rhodochrosite (MnCO3), +1% uniaxial strain along [11-20], other dimensions held / PBE+U / net magnetic moment μ 0.00 μB per atom
ilmenite-type TaLiO3 / PBE0@PBE / computed band-gap energy 6.93 eV [experimental value: TaLiO3 (R3c): band gap 4.8 eV]
ZrWN2 in P-6, -2% biaxial strain in the (0001) plane / PET-OMat-S (machine-learned potential) / volume 11.6 Å³ per atom
zinc blende AlN, +1% biaxial strain in the (111) plane / GLLB-SC / direction-averaged hole mass m_h (harmonic mean) 0.720 m_e
WTiSi4 in No. 22 / PET-MAD-S 1.6 (machine-learned potential) / B_0 172 GPa
Mg3SbAs in Cmme, at 1.5 GPa / GGA-PBEsol / lattice constant a 8.596 Å / unit-cell parameter b 9.263 Å / c 6.304 Å / volumetric mass density 3.567 g/cc / avg. NN distance r_NN 2.677 Å
BiY3O4Se2 in No. 38, +1% biaxial strain in the (010) plane, other dimensions held / r²SCAN / avg. NN distance r_NN 2.444 Å / minimum first-shell distance around Y 2.232 Å / longest center-to-vertex distance in the Y coordination polyhedron 2.259 Å
CuMgO2, sheet, on the lattice of SnMgO2 / GGA-PBE / avg. NN distance r_NN 1.965 Å / out-of-plane distance between the outermost atoms 5.923 Å / mean bond length between the Cu site and its 4 nearest neighbours 2.151 Å